Simulation summary

Compound  Symmetry  System  Method  Result
HfAuAl  F-43m  -  DFT-PBEsol  minimum optical phonon frequency ω_min at the Γ point (imaginary modes negative) 163.6 cm-1
In3GaAl2N6  P3m1  uniaxial [11-20] strain of +1.6%  PET-OMat-S (machine-learned potential)  strain energy 2.162 meV/atom; axial stress under uniaxial loading (tensile positive) 3.137 GPa